Calculated properties

Calculations on Pd at the [001] Σ13 (510) symmetric tilt grain boundary in bcc Mo (1 solute atom per 0.76 nm²) with r²SCAN (remark: this method missed its lab check) yield a segregation energy at the most stable site, relative to a substitutional site in bulk Mo (negative = favorable segregation) of -0.97 eV.